Calculated properties

Interstitial B in monoclinic HfO2 (space group P21/c) (net spin 1 μB at charge -2 and 0 μB at charge -3, in a metastable form at charge -2) was studied in DFT-r2SCAN (remark: one charge is never the lowest (negative U); such barriers missed their lab check, and real ones can be far lower), where its electron capture barrier E_b (classical, CCD, initial charge state q = -2) equals 0.00 eV and its Marcus electron-capture barrier, q = -2 equals 0.00 eV.